Calculated properties

According to PBEsol, a single Ir adatom at a close-packed step of Ag(100) (remark: the adatom is metastable, as it's lower once it enters or rearranges the surface) has an E(step foot) − E(terrace) of -0.513 eV.

According to r2SCAN+rVV10, a single Ni adatom at an A step (with a square microfacet) of Al(111) (remark: the adatom is metastable, as it's lower once it enters or rearranges the surface) has an E(step foot) − E(terrace) of -1.268 eV.